Computed values

crystal  symmetry  case  functional  remark  result
monoclinic ordered K0.5Na0.5RuO3  C2/c, monoclinic  Sr_K, 1 in 4  GGA-PBEsol  not the ground state; doubtful: two programs disagree under PBEsol  total magnetic moment per cell 7 μ_B
monoclinic GaInCdO4  Cm, monoclinic  Ag_Cd, 1 in 4  r2SCAN+D4  -  total magnetic moment per cell 1 μ_B; max. atomic spin moment m_s 0.462 μ_B